formula  case  method  remark  0 K bond dissociation energy [eV]
isolated THF adduct AlCl3(thf) with one Cl atom split off to give AlCl2(thf)  thf: tetrahydrofuran  CCSD(T)//ωB97X-D3(BJ)  not checked against measurements  5.39